* calcite-type InBO3 in #167: evGW0 from r2SCAN minimum direct band gap (evGW0) 6.31 eV
* Cs2NaAsO4 in #11: evGW0 from r2SCAN minimum direct band gap (evGW0) 7.34 eV
* NaBa(CO3)F in #187: evGW0 from PBE minimum direct band gap (evGW0) 7.03 eV
* Ca2PBr in #166: evGW0 from r2SCAN minimum direct band gap (evGW0) 3.26 eV
* Be2VN3 in #36: evGW0 from r2SCAN minimum direct band gap (evGW0) 3.34 eV
* Tl3VSe4 in #217: evGW0 from r2SCAN minimum direct band gap (evGW0) 2.68 eV
* CaNH in #62: evGW0 from PBE minimum direct band gap (evGW0) 4.16 eV
* Ca2NbN3 in #2: evGW0 from PBE minimum direct band gap (evGW0) 2.50 eV